First-principles data

- model SiOCH: methylated a-SiO2, 2.8 Si-CH3 nm⁻², 1.4 OH nm⁻², reaction O-H* + MoCl5 → O-MoCl4* + HCl at a full inhibitor layer of butylphosphonic acid (bound by BuPO3H2 + OH* → PC4H10O3* + H2O; 0.7 per nm²), 1.45 nm² supercell: r2SCAN+rVV10 (remark: one patch of a glass that a learned potential made; the slab may have a lower form) partial charge of the reacting O atom at the transition state from Bader analysis -1.34 e, partial charge of the reacting H atom at the transition state from Bader analysis 0.51 e, partial charge of the reacting Mo atom at the transition state from Bader analysis 2.18 e, partial charge of the reacting Cl atom at the transition state from Bader analysis -0.48 e